With hybrid DFT (HSE06), we obtain for the (120) facet of Wadsley–Roth Nb9VO25 (terminated by O over O, O and O, from the bulk band edges) an electron affinity of 5.2 eV.
With DFT (r2SCAN), we obtain for a dilute Cu solute in Y3NiIr2In3 (P-62m) (remark: it replaces Ir) a heat of solution at saturation of -0.17 eV and a change of volume of 0.8 Å³ per solute atom.
Calculations on the (101) facet of Al2WO6 (P4_2/mnm) (terminated by O over Al, O, O and W, from the bulk band edges) with hybrid DFT (HSE06) yield an ionization potential of 7.7 eV.
With DFT (r2SCAN), we obtain for the (100) facet of BaAu2Al (Pnma) (terminated by Al over Ba) a tensile surface stress averaged over directions of -0.1 N/m.
With DFT (r2SCAN), we obtain for the (011) facet of CsNa2BO3 (Pmmn) (terminated by CsNa over O, from the bulk band edges) an electron affinity of -1.4 eV.
Calculations on the (100) facet of Hg2GeO4 (Fddd) (terminated by 2 O over Hg2Ge) with DFT (r2SCAN) yield a tensile surface stress averaged over directions of -0.3 N/m.
With r2SCAN with HSE06 band edges, we obtain for a Zr-on-Y substitution in yttrium orthoaluminate (Pnma) an emission width at 300 K (hole capture at charge 0) of 0.70 eV.
With DFT (r2SCAN), we obtain for the (100) surface of Nb2Al (P42/mnm) (ending in Al over 2 Nb) a work function of 4.3 eV.
Calculations on a Cl-on-O substitution next to a Mg-on-Ga substitution in beta-gallium(III) oxide (C2/m) with PBE0 yield a transition level above valence band (+1/0) of 0.87 eV.
With DFT (r2SCAN), we obtain for a randomly substituted solid solution of SrON (I4/mmm) a formation energy of -1.2 eV/atom.
Calculations on the (011) facet of SrAu2 (Imma) (terminated by Au over SrAu) with DFT (r2SCAN) yield a work function of 3.4 eV.
With r2SCAN+rVV10 with HSE06 band edges, we obtain for Sb on Sn's site in Ba5SnTe6 (C2/m) (in the growth that favours it most) (remark: further charges may be stable) a formation energy with Fermi level in mid gap of 0.49 eV.
Calculations on electron self-trapping in SrMg3TiN4 (I4_1/a) with DFT (r2SCAN) (remark: no self-trapped carrier was found) yield a trapping energy of 0.00 eV.
Calculations on the (010) surface of Ba3SnP3 (P21/c) (ending in Ba over P) with r2SCAN+rVV10 yield an outer atoms move out from slab middle (Ba) of -0.08 Å.
With DFT (r2SCAN), we obtain for the (111) facet of ZrCu2Zn (Fm-3m) (terminated by a half layer of Zn over Cu) a tensile surface stress averaged over directions of 0.4 N/m.
Calculations on the (110) surface of CuAlSeS (Cc) (ending in Se over Al, from the bulk band edges) with DFT (r2SCAN) yield an electron affinity of 3.7 eV.
With hybrid DFT (HSE06), we obtain for As on Te's site next to interstitial H in zinc-blende CdTe (F-43m) a binding energy (positive if they attract) (Fermi level at mid-gap) of 1.15 eV, a binding energy (positive if they attract) (Fermi level at the conduction band's bottom) of 0.80 eV and a binding energy (positive if they attract) (between neutral defects) of 2.50 eV.
With r2SCAN+U, we obtain for a random alloy of Sr0.125Ca0.875V3O7 (Pnma) a mean nearest neighbour distances (Sr–O) of 2.52 Å and a mean nearest neighbour distances (Ca–O) of 2.41 Å.
With hybrid DFT (HSE06), we obtain for a Ti-on-Si substitution next to the H interstitial in beta-silicon nitride (P6_3/m) (remark: some electrons of Ti_Si–H_i(-3) may be the host's own) a binding energy (positive if they attract) (Ti_Si(-2) + H_i(-1) → Ti_Si–H_i(-3)) of -0.28 eV.
With r2SCAN with HSE06 band edges, we obtain for a Cl-on-O substitution in delafossite YCuO2 (R-3m) (remark: further charges may be stable) a transition level above valence band (+1/0) of 2.67 eV, a transition level below conduction band (+1/0) of 1.25 eV, a transition level above valence band (0/-1) of 2.83 eV and a transition level below conduction band (0/-1) of 1.09 eV.
With DFT (r2SCAN), we obtain for the (023) facet of InV2O5 (Cmcm) (terminated by O over O, O, O, In and V2O) a work function of 4.3 eV.
With DFT (r2SCAN), we obtain for the (001) facet of MgAu5Ga (P4/mmm) (terminated by a half layer of Ga over 2 Au) a surface energy of 0.8 J/m2.
Calculations on a dilute W solute in Ta2N (P-31m) with DFT (r2SCAN) (remark: it replaces Ta) yield a heat of solution at saturation of 1.04 eV and a change of volume of -1.6 Å³ per solute atom.
Calculations on a Dy-on-Cd substitution in Cd3ZnSe4 (P-43m) (in the growth that favours it most) with r2SCAN+rVV10 with HSE06 band edges yield a formation energy with Fermi level in mid gap of 0.54 eV.